Simulation summary

amorphous Si$_{28}$B$_{6}$P$_{4}$O$_{75}$ (BPSG, 3 B : 2 P : 14 Si), reaction B-O + H2 → B-H + H-O of one molecule with one B-O bond, at one 1.37 Å bond picked for a low transition state, with the attacked B bonded to 3 O, and the leaving O to 1 B and 1 Si at an angle of 129° to the bond, with the molecule beside it, before it reacts | r2SCAN+rVV10 (remark: the glass is a bond-switching model) | Bader atomic charge Q of the attacked boron centre 2.44 e | q$_{Bader}$(leaving O) -1.62 e | AIM charge on the attacking hydrogen atom from the reactant molecule -0.07 e | Bader charge on the transferred H atom 0.07 e
amorphous SiBCN with 8% H (modelled as Si28B24N54C8H10), reaction B-N + HF → B-F + H-N of one molecule with one B-N bond, at one 1.45 Å bond picked for a low transition state and for a low product, with the attacked B bonded to 3 N, and the leaving N to 1 H and 2 B at angles of 104° and 118° to the bond, before the molecule comes | r2SCAN+rVV10 (remark: the glass is a bond-switching model) | Bader atomic charge Q of the attacked boron centre 2.28 e | q$_{Bader}$(leaving N) -2.00 e